DFT results

Compound & Symmetry & System & Functional & Remark & Result \\
\hline
tetragonal Au$_2$Ba & I4$_1$/amd, tetragonal & (110) slab, 6.3 Å slab & DFT-HSE06 & - & density of states within about 0.2 eV of the Fermi level 0.147 states/eV per atom \\
tetragonal CuCeOS & P4/nmm, tetragonal & - & DFT-r2SCAN & - & density of states within about 0.2 eV of the Fermi level 0.623 states/eV per atom; spin polarisation near the Fermi level 98.20 %; largest spin moment on one atom 0.916 μB \\
monoclinic AgSr$_2$ & C2/m, monoclinic & - & TM & - & density of states within about 0.2 eV of the Fermi level 0.791 states/eV per atom \\
orthorhombic Y$_2$Mg & Cmcm, orthorhombic & (001) slab, 8.1 Å slab & DFT-PBEsol & - & density of states within about 0.2 eV of the Fermi level 1.506 states/eV per atom \\
orthorhombic Ti$_2$CaN$_3$ & Immm, orthorhombic & (010) slab, 10.3 Å slab & DFT-PBEsol & - & density of states within about 0.2 eV of the Fermi level 0.348 states/eV per atom \\
orthorhombic Co$_3$MoW$_2$ & Pmm2, orthorhombic & (110) slab, 8.5 Å slab & DFT-PBEsol & - & density of states within about 0.2 eV of the Fermi level 1.289 states/eV per atom \\
tetragonal Pt$_3$RhNb$_4$ & P4/mmm, tetragonal & (110) slab, 3.9 Å slab & DFT-HSE06 & - & density of states within about 0.2 eV of the Fermi level 0.811 states/eV per atom \\
monoclinic CoCr$_3$Te$_8$ & C2/m, monoclinic & two-dimensional crystal, 1L & r2SCAN+rVV10 & - & density of states within about 0.2 eV of the Fermi level 0.492 states/eV per atom; spin polarisation near the Fermi level 15.74 %; largest spin moment on one atom 3.006 μB \\
hexagonal NiMg$_2$Si & P6$_3$/mmc, hexagonal & (11$\bar{2}$0) slab, 4.1 Å slab & DFT-PBEsol & - & density of states within about 0.2 eV of the Fermi level 0.516 states/eV per atom \\
tetragonal Pd$_3$Hf$_5$ & P4/mmm, tetragonal & (110) slab, 6.9 Å slab & DFT-HSE06 & - & density of states within about 0.2 eV of the Fermi level 0.817 states/eV per atom \\
tetragonal Ta$_2$HfGe$_2$ & P4/mbm, tetragonal & - & vdW-DF3-opt1 & - & density of states within about 0.2 eV of the Fermi level 0.263 states/eV per atom \\
Y2RhSi2 & C2/m & - & EV93 & - & density of states within about 0.2 eV of the Fermi level 0.650 states/eV per atom \\
orthorhombic Rh$_6$VMg$_5$ & Cmmm, orthorhombic & (010) slab, 6.5 Å slab & DFT-r2SCAN & - & density of states within about 0.2 eV of the Fermi level 0.551 states/eV per atom \\
cubic AlPtFeHf & F$\bar{4}$3m, cubic & (110) slab, 8.7 Å slab & DFT-HSE06 & - & density of states within about 0.2 eV of the Fermi level 0.233 states/eV per atom; spin polarisation near the Fermi level 40.30 %; largest spin moment on one atom 2.782 μB \\
Au3Ag2Sn2 & C2/m & (100) surface, 9.9 Å film & DFT-HSE06 & doubtful & density of states within about 0.2 eV of the Fermi level 0.291 states/eV per atom \\
orthorhombic BaAsF & Cmcm, orthorhombic & (001) slab, 10.7 Å slab & DFT-r2SCAN & - & density of states within about 0.2 eV of the Fermi level 0.170 states/eV per atom \\